Computed values

## tetragonal AgBa2NRh (P4/mmm)
optB88-vdW results
elastic stiffness c33: 229.0 GPa
elastic stiffness c44: 18.38 GPa
polycrystalline Poisson's ratio ν (Hill average): 0.289
polycrystalline longitudinal sound velocity: 3.912 km s⁻¹
isotropic aggregate V_S: 2.130 km s⁻¹
elastic Debye temperature θ_D: 238.3 K

## tetragonal AlCSc2Zr (P4/mmm)
PBEsol results
elastic stiffness c33: 302.0 GPa
elastic stiffness c44: 82.58 GPa
polycrystalline Poisson's ratio ν (Hill average): 0.189
polycrystalline longitudinal sound velocity: 7.725 km s⁻¹
isotropic aggregate V_S: 4.783 km s⁻¹
elastic Debye temperature θ_D: 601.3 K

## Ti6CuGa2 (P-62m)
PBEsol results
elastic stiffness c33: 192.1 GPa
elastic stiffness c44: 72.61 GPa
polycrystalline Poisson's ratio ν (Hill average): 0.292
polycrystalline longitudinal sound velocity: 6.169 km s⁻¹
isotropic aggregate V_S: 3.345 km s⁻¹
elastic Debye temperature θ_D: 443.7 K

## rhombohedral La2Zn2Zr3 (R3m)
PBEsol results
elastic stiffness c33: 102.7 GPa
elastic stiffness c44: 24.80 GPa
polycrystalline Poisson's ratio ν (Hill average): 0.303
polycrystalline longitudinal sound velocity: 3.946 km s⁻¹
isotropic aggregate V_S: 2.099 km s⁻¹
elastic Debye temperature θ_D: 243.3 K

## tetragonal Ga2HfZn (P4/mmm)
PBEsol results
elastic stiffness c33: 225.6 GPa
elastic stiffness c44: 68.31 GPa
polycrystalline Poisson's ratio ν (Hill average): 0.250
polycrystalline longitudinal sound velocity: 4.620 km s⁻¹
isotropic aggregate V_S: 2.666 km s⁻¹
elastic Debye temperature θ_D: 349.4 K

## tetragonal Ru5V4Zr (P4/mmm)
PBEsol results
elastic stiffness c33: 339.6 GPa
elastic stiffness c44: 78.79 GPa
polycrystalline Poisson's ratio ν (Hill average): 0.343
polycrystalline longitudinal sound velocity: 6.112 km s⁻¹
isotropic aggregate V_S: 2.991 km s⁻¹
elastic Debye temperature θ_D: 415.6 K

## trigonal AsS2Y3 (P-3m1)
PBEsol results
elastic stiffness c33: 141.8 GPa
elastic stiffness c44: 80.66 GPa
polycrystalline Poisson's ratio ν (Hill average): 0.259
polycrystalline longitudinal sound velocity: 5.661 km s⁻¹
isotropic aggregate V_S: 3.230 km s⁻¹
elastic Debye temperature θ_D: 384.4 K

## tetragonal BrCs2N3 (P4/mbm)
PBEsol results
elastic stiffness c33: 27.94 GPa
elastic stiffness c44: 7.86 GPa
polycrystalline Poisson's ratio ν (Hill average): 0.272
polycrystalline longitudinal sound velocity: 2.632 km s⁻¹
isotropic aggregate V_S: 1.474 km s⁻¹
elastic Debye temperature θ_D: 163.5 K

## hexagonal CrMo2N4W (P-6m2)
PBEsol results
elastic stiffness c33: 813.7 GPa
elastic stiffness c44: 222.2 GPa
polycrystalline Poisson's ratio ν (Hill average): 0.245
polycrystalline longitudinal sound velocity: 8.008 km s⁻¹
isotropic aggregate V_S: 4.653 km s⁻¹
elastic Debye temperature θ_D: 728.4 K

## tetragonal Ir2NbRh (P4/mmm)
PBEsol results
elastic stiffness c33: 517.1 GPa
elastic stiffness c44: 246.1 GPa
polycrystalline Poisson's ratio ν (Hill average): 0.242

## LaZnSi (F222)
r²SCAN results
elastic stiffness c33: 178.3 GPa
elastic stiffness c44: 60.75 GPa
polycrystalline Poisson's ratio ν (Hill average): 0.202
polycrystalline longitudinal sound velocity: 5.221 km s⁻¹
isotropic aggregate V_S: 3.189 km s⁻¹
elastic Debye temperature θ_D: 372.2 K

## hexagonal AlHf2 (P63/mmc)
r²SCAN results
elastic stiffness c33: 225.1 GPa
elastic stiffness c44: 71.65 GPa
polycrystalline Poisson's ratio ν (Hill average): 0.263
polycrystalline longitudinal sound velocity: 4.382 km s⁻¹
isotropic aggregate V_S: 2.485 km s⁻¹
elastic Debye temperature θ_D: 304.5 K

## rhombohedral Cr3Ge2V3 (R32)
PBEsol results
elastic stiffness c33: 389.4 GPa
elastic stiffness c44: 140.7 GPa
polycrystalline Poisson's ratio ν (Hill average): 0.258
polycrystalline longitudinal sound velocity: 7.245 km s⁻¹
isotropic aggregate V_S: 4.136 km s⁻¹
elastic Debye temperature θ_D: 594.1 K

## hexagonal GaHf3N2 (P63/mmc)
HSE06 results
elastic stiffness c33: 321.6 GPa
elastic stiffness c44: 144.0 GPa
polycrystalline Poisson's ratio ν (Hill average): 0.217

## trigonal Cu3Ga2Pd4 (P-3m1)
PBEsol results
elastic stiffness c33: 295.9 GPa
elastic stiffness c44: 48.09 GPa
polycrystalline Poisson's ratio ν (Hill average): 0.365
polycrystalline longitudinal sound velocity: 4.882 km s⁻¹
isotropic aggregate V_S: 2.251 km s⁻¹
elastic Debye temperature θ_D: 318.7 K

## Cs5AuAs2 (R-3m)
r²SCAN results
elastic stiffness c33: 40.36 GPa
elastic stiffness c44: 3.27 GPa
polycrystalline Poisson's ratio ν (Hill average): 0.340
polycrystalline longitudinal sound velocity: 2.209 km s⁻¹
isotropic aggregate V_S: 1.087 km s⁻¹
elastic Debye temperature θ_D: 105.9 K

## rhombohedral IrNi2Sc4 (R-3m)
PBEsol results
elastic stiffness c33: 146.5 GPa
elastic stiffness c44: 62.96 GPa
polycrystalline Poisson's ratio ν (Hill average): 0.291
polycrystalline longitudinal sound velocity: 5.039 km s⁻¹
isotropic aggregate V_S: 2.735 km s⁻¹
elastic Debye temperature θ_D: 350.6 K

## Mg4NbRh5 (P4/mmm)
PBEsol results
elastic stiffness c33: 200.3 GPa
elastic stiffness c44: 76.38 GPa
polycrystalline Poisson's ratio ν (Hill average): 0.299
polycrystalline longitudinal sound velocity: 5.288 km s⁻¹
isotropic aggregate V_S: 2.831 km s⁻¹
elastic Debye temperature θ_D: 382.2 K

## rhombohedral Ga4Ni3Sr3 (R3m)
PBEsol results
elastic stiffness c33: 93.65 GPa
elastic stiffness c44: 34.33 GPa
polycrystalline Poisson's ratio ν (Hill average): 0.297
polycrystalline longitudinal sound velocity: 4.321 km s⁻¹
isotropic aggregate V_S: 2.322 km s⁻¹
elastic Debye temperature θ_D: 280.5 K

## trigonal Hf3O4TiZr4 (P3m1)
r²SCAN results
elastic stiffness c33: 308.5 GPa
elastic stiffness c44: 110.6 GPa
energy relative to the composition-weighted average of HfZrO and TiZrO in their P3m1 forms: 5.237 meV/atom
polycrystalline Poisson's ratio ν (Hill average): 0.253
polycrystalline longitudinal sound velocity: 5.917 km s⁻¹
isotropic aggregate V_S: 3.404 km s⁻¹

## FeAl6Ge2 (P-62m)
PBEsol results
elastic stiffness c33: 150.6 GPa
elastic stiffness c44: 50.26 GPa
polycrystalline Poisson's ratio ν (Hill average): 0.262
polycrystalline longitudinal sound velocity: 6.204 km s⁻¹
isotropic aggregate V_S: 3.522 km s⁻¹
elastic Debye temperature θ_D: 465.3 K

## hexagonal NbNi3 (P63/mmc)
PBEsol results
elastic stiffness c33: 408.8 GPa
elastic stiffness c44: 73.51 GPa
max. Γ phonon freq. (computed cell): 271.3 cm-1
polycrystalline Poisson's ratio ν (Hill average): 0.310
polycrystalline longitudinal sound velocity: 6.291 km s⁻¹
isotropic aggregate V_S: 3.300 km s⁻¹

## tetragonal HfZnZr4 (P4/mmm)
PBEsol results
elastic stiffness c33: 127.0 GPa
elastic stiffness c44: 49.30 GPa
polycrystalline Poisson's ratio ν (Hill average): 0.352
polycrystalline longitudinal sound velocity: 4.251 km s⁻¹
isotropic aggregate V_S: 2.030 km s⁻¹
elastic Debye temperature θ_D: 247.4 K

## Ge2BiGaTe5 (R3m)
rVV10 results
elastic stiffness c33: 35.83 GPa
elastic stiffness c44: 3.88 GPa
polycrystalline Poisson's ratio ν (Hill average): 0.406